Simulation summary

Crystal  Symmetry  Theory  Reflectance dip wavelength [nm]  Reflectivity at the dip wavelength [%]
orthorhombic LaP₃Y₂  Immm  DFT (r2SCAN)  520  32
Cu2ZrIn  Fm-3m  DFT (r2SCAN)  520  36
Mg3Au4Ga4  Immm  DFT (r2SCAN)  480  63
trigonal In₂La₂Pd₃Pt  P3m1  DFT (r2SCAN)  540  34
tetragonal Pd₄ScSn₃Sr₂  P-4m2  DFT (r2SCAN)  520  46
hexagonal Co₃RuY₂  P6₃/mmc  DFT (r2SCAN)  520  56
tetragonal Mo₅Sb₄  I4/m  DFT (r2SCAN)  690  46
rocksalt AmN  -  DFT (r2SCAN)  600  19